Computed values

Calculations on the (501) symmetric tilt boundary with tilt axis [010] in C11b WSi$_{2}$ with r²SCAN yield a shortest Si-Si contact of 2.26 Å, a closest Si-W approach of 2.50 Å and a shortest W-W contact of 2.87 Å.